First-principles data

zincblende ZnO with 25% Sr cation substitution, relaxed lattice parameters and positions (zero stress), one Zn₃₆Sr₁₂O₄₈ SQS, no configurational averaging by r2SCAN+rVV10 -> effective coordination number of Zn 4.0, mean bond length of zinc atoms 1.983 angstrom, effective coordination number of Sr 4.1, mean bond length of strontium atoms 2.374 angstrom, effective coordination number of O 3.4, mean bond length of oxygen atoms 2.008 angstrom
wurtzite ZnO with Ge on 4.17% of the cation sites and compensating vacancies on 4.17% of the cation sites, stress-free, one quasi-random Zn44Ge2O48 cell by r2SCAN+rVV10 -> effective coordination number of Zn 3.9, mean bond length of zinc atoms 1.963 angstrom, effective coordination number of Ge 3.9, mean bond length of germanium atoms 1.771 angstrom, effective coordination number of O 3.7, mean bond length of oxygen atoms 1.948 angstrom